Calculated properties

Calculations on Ti$_8$CN$_3$ (C2/m) with DFT (r2SCAN) yield an average Bader volume per Ti atom of 12.9 Å^3, an average Bader volume per C atom of 13.0 Å^3 and an average Bader volume per N atom of 11.4 Å^3.